{"formula": "Sc6AlGaO2", "sg": "Fmmm", "case": "-1.5% uniaxial strain along [010]", "xc": "r2SCAN", "first-shell Ga bond distance (max.) [Å]": 3.299, "mean transverse strain ε_trans [%]": 0.416}
{"formula": "tetragonal Nb5Ge3", "xc": "HSE06", "V/N [A^3/atom]": 17}